DFT results

At the HSE06 level, the ($\mathrm{P_{Si}}$ + $\mathrm{B_{Si}}$) complex in disilicon dinitride oxide (Cmc2$_{1}$) (charge +1, spin 1/2, about C1 symmetry, nucleus: B with 1 O at 1.43 Å and 3 N at 1.54 to 1.66 Å, part of the defect, 1.66 Å from the atom with the most spin) (remark: not fully relaxed) shows a C$_{Q}$(¹¹B) of -1.05 MHz, an EFG asymmetry parameter η of 0.75, a N↑ − N↓ in the atom's Voronoi cell of -0.012 electrons, a s-projected spin magnetization within the atom's PAW sphere of -0.004 electrons and a p-orbital spin population in the atom's PAW sphere of -0.013 electrons.